DFT results

Formula; Symmetry; Functional; Bulk modulus B [GPa]
ZrSe2 (zirconium selenide); #227; GFN1-xTB (tight binding); 26